DFT results

At the transition-state theory on optB88-vdW//r2SCAN+rVV10 level, the reaction O-[C4H12NSi]* + MoCl5 → O-MoCl4* + [C4H12NSi]Cl at a full inhibitor layer of bis(dimethylamino)dimethylsilane (bound by SiMe2(NMe2)2 + H* → SiC4H12N* + C2H7N; 2.1 per nm²), less one molecule per cell, on amorphous SiO<sub>2</sub> film surface with an areal OH density of 4.1/nm² (1.45 nm² slab cell, gas phase at 10 Pa) (remark: not checked against measurements; one patch of a glass that a learned potential made; the reference layer relaxed to a lower form; the slab has a lower form; with estimated vibrations) shows a base-10 logarithm of the unimolecular rate constant from the adsorbed state in s⁻¹ at 400 °C of -2.9. At the transition-state theory on ωB97M-V//r2SCAN+rVV10 level, the reaction Mo(CO)6 → MoC6O6(NH2)* (in which the surface's Si-N bond parts, with what it took from the surface in brackets) at a full inhibitor layer of hexafluoroacetylacetone (enol) (bound by Hhfac + NH2* → C5HO2F6* + NH3; 1.7 per nm²) on amorphous Si<sub>3</sub>N<sub>4</sub> with surface densities of 4.3 NH<sub>2</sub> and 4.3 NH per nm² (1.16 nm² slab cell, gas phase at 10 Pa) (remark: not checked against measurements; its edge-sharing tetrahedra may be unusually reactive; one patch of a glass that a learned potential made; the slab has a lower form; with estimated vibrations) shows a base-10 logarithm of the unimolecular rate constant from the adsorbed state in s⁻¹ at 250 °C of -6.2. According to transition-state theory on optB88-vdW//r2SCAN+rVV10, the reaction Ru(tmm)(CO)3 → Ru(tmm)(CO)2* + CO (Ru(tmm)(CO)3 = tricarbonyl(trimethylenemethane)ruthenium) at a full inhibitor layer of trimethoxy(propyl)silane (bound by Si(nPr)(OMe)3 + H* → SiC5H13O2* + CH4O; 2.5 per nm²) on amorphous HfO<sub>2</sub> film surface with an areal OH density of 6.7/nm² (1.19 nm² slab cell, gas phase at 10 Pa) (remark: not checked against measurements; from a constrained structure, not a true saddle; one patch of a glass that a learned potential made; with estimated vibrations) has a base-10 logarithm of the unimolecular rate constant from the adsorbed state in s⁻¹ at 250 °C of -35.4. According to transition-state theory on rev-vdW-DF2//r2SCAN+rVV10, the reaction Hf(MeCp)2Me(OMe) → C14H19HfO* + H* (by C-H scission; Hf(MeCp)2Me(OMe) = methoxo(methyl)bis(methylcyclopentadienyl)hafnium) at a full inhibitor layer of butylphosphonic acid (bound by BuPO3H2 → PC4H10O3* + ½ H2; 5.7 per nm²) on clean Ru(0001) (1.57 nm² slab cell, gas phase at 10 Pa) (remark: not checked against measurements; a surface atom is drawn up, over an unknown barrier; from a constrained structure, not a true saddle; the reference layer relaxed to a lower form; with estimated vibrations) has a base-10 logarithm of the unimolecular rate constant from the adsorbed state in s⁻¹ at 250 °C of -64.7. According to transition-state theory on optB88-vdW//r2SCAN+rVV10, the reaction Hf(MeCp)2Me(OMe) → Hf(MeCp)2(OMe)* + Me* (Hf(MeCp)2Me(OMe) = methoxo(methyl)bis(methylcyclopentadienyl)hafnium) at a full inhibitor layer of bis(dimethylamino)dimethylsilane (bound by SiMe2(NMe2)2 → SiC4H12N* + C2H6N*; 1.3 per nm²) on clean W(110) (1.48 nm² slab cell, gas phase at 10 Pa) (remark: not checked against measurements; an unconfirmed saddle; the inhibitors move aside, over an unknown barrier; with estimated vibrations) has a base-10 logarithm of the unimolecular rate constant from the adsorbed state in s⁻¹ at 250 °C of -11.7. According to transition-state theory on rev-vdW-DF2//r2SCAN+rVV10, the reaction O-H* + acetone → O-(acetone·H)* on amorphous Al2O3 with 7.2 OH per nm² (1.11 nm² cell, gas at 10 Pa) (remark: this method missed its lab check on sticking probabilities; includes a surface proton's move; one patch of a glass that a learned potential made; the slab has a lower form; with estimated vibrations) has a base-10 logarithm of the unimolecular rate constant from the adsorbed state in s⁻¹ at 250 °C of 1.8.